{"compound": "fluorinated m-HfO2(001), with 7.6 bridging F per nm², after adsorbing 7.6 HF per nm²", "system": "1.05 nm² cell", "method": "r2SCAN+rVV10", "remark": "a rebuilt layer, which a real surface needn't reach; from a provisional projection; the starting surface has a lower form", "mean ICOHP per H–O bond, added H with 1 O neighbours [eV]": -9.24, "mean ICOBI per H–O bond, added H with 1 O neighbors": 0.75}
{"compound": "initially clean rutile TiO2(110) with 0.9 adsorbed HCl molecules per nm²", "system": "1.15 nm² cell", "method": "r2SCAN+rVV10", "remark": "from a provisional projection; sensitive to the slab's thickness", "mean ICOHP per H–O bond, added H with 1 O neighbours [eV]": -9.23, "mean ICOBI per H–O bond, added H with 1 O neighbors": 0.75}
{"compound": "initially bare α-Al2O3(0001), after adsorbing 2.9 HBr per nm²", "system": "1.37 nm² cell", "method": "r2SCAN+rVV10", "remark": "from a provisional projection", "mean ICOHP per H–O bond, added H with 1 O neighbours [eV]": -8.96, "mean ICOBI per H–O bond, added H with 1 O neighbors": 0.76}